DFT results

* (000-1) face of 4H-SiC with one H on each top C atom, after adsorbing 1.0 HF units per nm², 0.98 nm^2 surface supercell: r²SCAN+rVV10 (remark: a rebuilt layer, which a real surface needn't reach; on the hexagonally stacked one of this polytype's two terraces) average Bader charge on added F atoms coordinated to 1 Si -0.89 e, mean F-Si bond length for added fluorine bonded to 1 Si 1.626 Å
* first TS, Si-Si cleavage of SiH(SiH3)2-SiH3 (Si cluster) by HF2⁻, aq., 2 further explicit waters, etchant at 1 mol/L, associative path; at this point: Si-F forms: ωB97M-V/SMD//B3LYP-D4 Si(central)–Si(leaving) Wiberg index 0.90, q_IAO(central Si) 0.20 e, intrinsic atomic orbital (IAO) charge of the departing silicon 0.26 e, Wiberg index of the developing Si···F bond 0.13